Simulation summary

Task: estimate the LAK on r²SCAN geometries result for an H atom (neighbours In at 1.84 Å (which has 4 O), In at 1.91 Å (5 O); nearest O at 2.52 and 2.77 Å) at an O vacancy with one H 2.4 Å away (charge 0; as H on metal; the missing O was bonded to 2 In, 1 Ga and 1 Zn; the metals nearest to the vacant site are In at 2.0 Å, In at 2.0 Å, In at 2.6 Å, In at 3.3 Å and Ga at 3.5 Å) in a-In–Ga–Zn–O with cation ratio In:Ga:Zn = 5:1:3 (remark: not checked against measurements; a learned potential made the glass; the structure isn't a minimum in HSE06; it may ionize in a larger cell; this form is never the stable one in HSE06).
Answer: A_iso(¹H) 29.6 MHz, principal ¹H hyperfine coupling constant of least magnitude 28.2 MHz, intermediate-magnitude principal value of the ¹H hyperfine tensor 28.5 MHz and principal value of A(¹H) with the largest magnitude 32.2 MHz

Q: What does DFT-r2SCAN give for an H atom (neighbours Ga at 1.58 Å (which has 3 O), Ga at 1.77 Å (4 O); nearest O at 2.30 and 2.46 Å) at an O vacancy with two H 3.8 and 4.0 Å away (charge +1; as unbonded H and H on metal; the missing O was bonded to 3 Ga; the metals nearest to the vacant site are Ga at 1.7 Å, Ga at 2.1 Å, Ga at 2.5 Å, Ga at 3.0 Å and Ga at 3.4 Å) in gallium zinc oxide (amorphous, 5 Ga per 1 Zn) (remark: a learned potential made the glass; this form is never the stable one in HSE06)?
A: The A_iso(¹H) is 5.8 MHz, the principal ¹H hyperfine coupling constant of least magnitude is 3.9 MHz, the intermediate-magnitude principal value of the ¹H hyperfine tensor is 4.1 MHz and the principal value of A(¹H) with the largest magnitude is 9.5 MHz.

Q: What does DFT-r2SCAN give for an H atom (neighbours Ga at 1.79 Å (which has 4 O), In at 1.84 Å (5 O); nearest O at 2.47 and 2.49 Å) at an O vacancy with one H 4.2 Å away (charge 0; as H on metal; the missing O was bonded to 1 In and 2 Ga; the metals nearest to the vacant site are In at 1.9 Å, Zn at 2.0 Å, In at 2.4 Å, In at 2.5 Å and Ga at 3.4 Å) in a-In–Ga–Zn–O with cation ratio In:Ga:Zn = 4:1:1 (remark: not checked against measurements; a learned potential made the glass; the structure isn't a minimum in HSE06; this form is never the stable one in HSE06)?
A: The A_iso(¹H) is 9.1 MHz, the principal ¹H hyperfine coupling constant of least magnitude is 8.3 MHz, the intermediate-magnitude principal value of the ¹H hyperfine tensor is 8.6 MHz and the principal value of A(¹H) with the largest magnitude is 10.4 MHz.

Q: What does HSE06 on r²SCAN geometries give for an H atom (neighbours Ga at 1.61 Å (which has 3 O); nearest O at 2.77 and 2.77 Å) at an O vacancy holding one H (charge 0; as H on metal; the missing O was bonded to 2 In and 1 Ga; nearest metals Ga at 1.9 Å, In at 2.3 Å, In at 2.4 Å, In at 2.9 Å and Ga at 3.2 Å) in InGaZnO4 (amorphous, low density, 5.24 g/cm³) (remark: not checked against measurements; a learned potential made the glass; this form is never the stable one in HSE06)?
A: The A_iso(¹H) is 33.4 MHz, the principal ¹H hyperfine coupling constant of least magnitude is 29.3 MHz, the intermediate-magnitude principal value of the ¹H hyperfine tensor is 30.5 MHz and the principal value of A(¹H) with the largest magnitude is 40.5 MHz.

Task: estimate the LAK on r²SCAN geometries result for an H atom (neighbours Ga at 1.64 Å (which has 4 O), Zn at 1.78 Å (4 O); nearest O at 2.44 and 2.47 Å) at an O vacancy holding one H (charge 0; as H on metal; the missing O was bonded to 1 Ga and 3 Zn; nearest metals Zn at 1.5 Å, Ga at 2.0 Å, Zn at 2.5 Å, Ga at 3.1 Å and Zn at 3.1 Å) in amorphous In-Ga-Zn oxide (In:Ga:Zn = 1:3:6) (remark: not checked against measurements; a learned potential made the glass; this form is never the stable one in HSE06).
Answer: A_iso(¹H) 13.8 MHz, principal ¹H hyperfine coupling constant of least magnitude 12.1 MHz, intermediate-magnitude principal value of the ¹H hyperfine tensor 12.8 MHz and principal value of A(¹H) with the largest magnitude 16.6 MHz

Task: estimate the HSE06 on r²SCAN geometries result for an H atom (neighbours Zn at 1.67 Å (which has 3 O), Zn at 1.68 Å (3 O); nearest O at 2.59 and 2.68 Å) at an O vacancy with one H 2.1 Å away (charge 0; as H on metal; the missing O was bonded to 1 Ga and 3 Zn; the metals nearest to the vacant site are Ga at 1.7 Å, Zn at 2.1 Å, Zn at 2.4 Å, Zn at 2.4 Å and Zn at 3.3 Å) in gallium zinc oxide (amorphous, 1 Ga per 2 Zn) (remark: not checked against measurements; a learned potential made the glass; it may ionize in a larger cell; this form is never the stable one in HSE06).
Answer: A_iso(¹H) 13.5 MHz, principal ¹H hyperfine coupling constant of least magnitude 11.2 MHz, intermediate-magnitude principal value of the ¹H hyperfine tensor 11.4 MHz and principal value of A(¹H) with the largest magnitude 17.7 MHz

Task: estimate the HSE06 on r²SCAN geometries result for an H atom (neighbours In at 1.81 Å (which has 4 O), In at 2.02 Å (3 O); nearest O at 2.45 and 2.69 Å) at an O vacancy with one H 2.7 Å away (charge 0; as H on metal; the missing O was bonded to 3 In; the metals nearest to the vacant site are In at 1.7 Å, Zn at 2.4 Å, In at 2.5 Å, Zn at 2.5 Å and Zn at 3.2 Å) in indium zinc oxide (amorphous, 2 In per 1 Zn) (remark: not checked against measurements; a learned potential made the glass; the structure isn't a minimum in HSE06; it may ionize in a larger cell; this form is never the stable one in HSE06).
Answer: A_iso(¹H) 178 MHz, principal ¹H hyperfine coupling constant of least magnitude 177 MHz, intermediate-magnitude principal value of the ¹H hyperfine tensor 178 MHz and principal value of A(¹H) with the largest magnitude 181 MHz

Task: estimate the DFT-r2SCAN result for an H atom (neighbours Zn at 1.69 Å (which has 3 O), Zn at 1.74 Å (3 O), Zn at 1.75 Å (3 O); nearest O at 2.36 and 2.52 Å) at an O vacancy with one H 3.3 Å away (charge 0; as H on metal; the missing O was bonded to 4 Zn; the metals nearest to the vacant site are In at 1.8 Å, Zn at 2.0 Å, Zn at 2.1 Å, In at 2.5 Å and Zn at 3.4 Å) in indium zinc oxide (amorphous, 1 In per 5 Zn) (remark: not checked against measurements; a learned potential made the glass; it may ionize in a larger cell; this form is never the stable one in HSE06).
Answer: A_iso(¹H) 3.3 MHz, principal ¹H hyperfine coupling constant of least magnitude 2.4 MHz, intermediate-magnitude principal value of the ¹H hyperfine tensor 2.6 MHz and principal value of A(¹H) with the largest magnitude 5.0 MHz

Q: What does HSE06 on r²SCAN geometries give for an H atom (neighbours In at 1.87 Å (which has 5 O), In at 1.92 Å (5 O); nearest O at 2.31 and 2.58 Å) at an O vacancy with one H 3.2 Å away (charge 0; as H on metal; the missing O was bonded to 4 In; the metals nearest to the vacant site are In at 1.9 Å, In at 2.0 Å, In at 2.4 Å, In at 3.8 Å and In at 3.8 Å) in indium gallium oxide (amorphous, 3 In per 1 Ga) (remark: not checked against measurements; a learned potential made the glass; it may ionize in a larger cell; this form is never the stable one in HSE06)?
A: The A_iso(¹H) is 20 MHz, the principal ¹H hyperfine coupling constant of least magnitude is 18.7 MHz, the intermediate-magnitude principal value of the ¹H hyperfine tensor is 19.1 MHz and the principal value of A(¹H) with the largest magnitude is 22.2 MHz.